Simulation summary

formula	symmetry	functional	result
Al5 Cu4 La2	Fmmm	DFT-r2SCAN	imaginary dielectric function ε2 (interband only) at 0.5 eV 48; imaginary dielectric function ε2 (interband only) at 0.75 eV 38; imaginary dielectric function ε2 (interband only) at 1 eV 35; imaginary dielectric function ε2 (interband only) at 1.25 eV 32; imaginary dielectric function ε2 (interband only) at 1.5 eV 28; imaginary dielectric function ε2 (interband only) at 2 eV 26
Sc	Fm-3m	DFT-r2SCAN	average Bader volume per Sc atom 23.3 Å³
MgCrO(PO4)	C2/c	r²SCAN+U	electron eff. mass (2° off the (100) normal) 1.7 m0; b-axis electron effective mass 3.4 m0; me* at 2° from c 13 m0
Cl4 F1 Nb1	P-1	r²SCAN+rVV10	E_f -1.94 eV per atom